Crystal	Method	Remark	Electron barrier [eV]	Hole barrier [eV]
FeB4 on SiGe(001)	r²SCAN with HSE06 band edges	this method failed its lab check	0.68	0.35